LDA gives AlGa2InO6 (R3) (-1.5% axial strain in the [1-100] direction) (remark: doubtful) a hole conductivity effective mass (directional harmonic mean) of 1.458 m_0.
LAK gives a 2D form of BrLi (+3.2% in-plane biaxial strain) a ΔE vs. the undeformed cell of 11.30 meV atom⁻¹ and a mean in-plane 2D stress (positive = tensile) of 1.012 N/m.
rev-vdW-DF2 predicts that HfSe2 (P63/mmc) (remark: doubtful) has a D(E) averaged from about 0.2 eV below to about 0.2 eV above EF of 0.110 states/eV per atom.
PET-MAD-S 1.6+D3(BJ) (machine-learned potential) predicts that BiLi2S4Sc (C2/m) (remark: without LO-TO splitting) has a highest Γ-point phonon frequency of 325 cm^-1.
LDA gives NiPtSi (F-43m) an enthalpy of formation of -0.23 eV atom⁻¹.
PET-OMat-S (machine-learned potential) gives N3Sc2Y (P-3m1) an enthalpy of formation of -1.86 eV atom⁻¹.
PBE gives CdCaF4 (Cmmm) a conduction-band effective mass of 0.57 m_0.
PBEsol gives MoO6W (P4/mmm) (at 10 GPa) a mean atomic volume of 13.2 Å^3/atom.
PBEsol gives LiO4PZn (I-4) (-1% axial strain in the [001] direction) a length of lattice vector a of 4.746 Å, a unit cell dimension c of 7.346 Å, a volumetric mass density of 3.357 g/cm³, a mean distance to the closest neighbouring atom of 1.672 Å, a minimum first-shell distance around Li of 1.987 Å and a maximum first-shell bond length around lithium of 1.987 Å.
PBE predicts that HfGeSiS6 (P2) (remark: doubtful) has a conduction-band effective mass of 1.04 m_0.
HSE06@PBE gives PbSe2Zn (P3m1) (at 2 GPa) a calculated band-gap energy of 0.98 eV.
r²SCAN+D3(BJ) predicts that SiS2-type BeCl2 (+2% equibiaxial strain in (100)) has a conduction-band effective mass of 0.65 m_0.